| compound | symmetry | functional | average distance from the Fe site to its 5 nearest neighbors [angstrom] |
|---|---|---|---|
| Li2FeBr5 | Cm | DFT-PBEsol | 2.457 |